Calculated properties

With PBEsol, we obtain for the (010) surface of K2CoP in Amm2 a surface energy of 0.2 J/m².

With r²SCAN, we obtain for the (211) face of V$_{2}$Co$_{3}$RhGa$_{2}$ in Pn-3m, #224 a surface energy of 2.5 J/m².

With r²SCAN, we obtain for the (100) surface of Be2O(NO3)2 in Pa-3 a surface energy of 0.1 J/m².

With r²SCAN, we obtain for the (120) face of orthorhombic perovskite NaSbO$_{3}$ a surface energy of 1.4 J/m².

With r²SCAN, we obtain for the (103) face of MnCoB in Fmmm, #69 a surface energy of 2.4 J/m².

With r2SCAN+rVV10, we obtain for the (0001) face of Sb$_{2}$Po$_{2}$Te in R-3m, #166 a surface energy of 0.2 J/m².

With r2SCAN+rVV10, we obtain for the (311) face of rock salt CdTe in Fm-3m, #225 a surface energy of 0.6 J/m².

With r²SCAN, we obtain for the (102) face of FeRhAl$_{2}$ in P4/mmm, #123 a surface energy of 2.2 J/m².

Calculations on the (101) surface of Sc3RuC4 in Immm with r²SCAN yield a surface energy of 2.1 J/m².

With r²SCAN, we obtain for the (100) surface of CaSc2O4 in Fd-3m a surface energy of 1.0 J/m².

Calculations on the (001) face of ZnPtS$_{2}$ in P4$_{2}$/mmc, #131 with r²SCAN (remark: may be polar) yield a surface energy of 1.9 J/m².

Calculations on the (001) face of MnRhAl in P4/mmm, #123 with r²SCAN yield a surface energy of 1.7 J/m².

With r²SCAN, we obtain for the (201) face of V$_{2}$O$_{5}$ in C2/m, #12 a surface energy of 0.2 J/m².

Calculations on the (221) face of Mn$_{3}$Ni$_{8}$Al$_{5}$ in Pm-3m, #221 with r²SCAN yield a surface energy of 2.1 J/m².

With r²SCAN, we obtain for the (130) surface of Ba3Mg2In3 in Cmcm a surface energy of 0.5 J/m².

With r²SCAN, we obtain for the (01-12) face of TiMo$_{4}$Mn$_{3}$ in R-3m, #166 a surface energy of 2.5 J/m².